aniline adsorbed on hydroxylated monoclinic HfO2(-111), with 2.3 terminal OH and 2.3 bridging OH per nm², associative (non-dissociative) adsorption at 0.76 nm⁻²
functional: r2SCAN+rVV10
shortest N(adsorbate)-Hf(surface) bond length: 2.41 angstrom
shortest H···O hydrogen-bond distance (adsorbate N-H donor): 1.93 angstrom
largest change in d(C–N) from the free to the adsorbed molecule: 0.026 angstrom
largest change in d(N–H) from the free to the adsorbed molecule: 0.022 angstrom